Calculated properties

InGaZnO4 (space group P2/m), Tc on Ga's site, Ga and Zn ordered in rows, charge 0, spin 2, about Cs symmetry, nucleus: Zn with 4 O at 1.97 to 2.03 Å, 3.14 Å from the atom with the most spin, mean of 2 alike
functional: r²SCAN on HSE06 geometries
remark: the isotropic part lacks core polarization
a<sub>iso</sub>(⁶⁷Zn): 3.25 MHz
⁶⁷Zn anisotropic hyperfine constant b (A∥ = a + 2b): 0.15 MHz